DFT results

| Formula | System | Theory | Remark | Result |
|---|---|---|---|---|
| near-interfacial V_O in an amorphous HfO2/InGa3Zn2O8 bilayer, both layers amorphous | distance to interface 1 = 1.0 Å, in a-HfO2, Hf coordination number 3 | HISS | one site in one model; one charge is only metastable; includes a wider rearrangement of the stack; a lower structure may be missing; the same calculation in HSE06 missed its lab check | (+2/+1) charge transition level above the a-InGa3Zn2O8 VBM 6.10 eV; (+2/0) charge transition level above the a-InGa3Zn2O8 VBM 5.35 eV |
| aqueous [VF6]³⁻ | octahedral, triplet | ωB97M-V/SMD//B3LYP-D4 with no outer waters | - | WBO(V–F) 0.40 |